{"formula": "cubic AgPdY2", "sg": "Fm-3m", "xc": "PET-OMat-S (machine-learned potential)", "bulk modulus [GPa]": 76}
{"formula": "In4Ga3AlP8", "sg": "P-4m2", "xc": "PET-OMat-S (machine-learned potential)", "bulk modulus [GPa]": 68}
{"formula": "cubic AlYLaMg", "sg": "P-43m", "xc": "MACE-MPA-0 (machine-learned potential)", "bulk modulus [GPa]": 47}
{"formula": "CaAgGa3", "sg": "I-4m2", "xc": "HSE06 hybrid DFT", "bulk modulus [GPa]": 63}
{"formula": "rhombohedral ordered Hg0.25Mg0.75S0.75Te0.25", "sg": "R3m", "case": "in the unit cell of HgCd3S3Te", "xc": "DFT (PBEsol)", "bulk modulus [GPa]": 39}
{"formula": "rhombohedral GaNiGe2O6", "sg": "R3", "xc": "CHGNet 0.3.0 (machine-learned potential)", "bulk modulus [GPa]": 150}
{"formula": "cubic ordered Mg0.25Zn0.75S", "sg": "P-43m", "xc": "HSE06 hybrid DFT", "bulk modulus [GPa]": 71}
{"formula": "NaBaZnSb", "sg": "F-43m", "xc": "r2SCAN meta-GGA", "bulk modulus [GPa]": 26}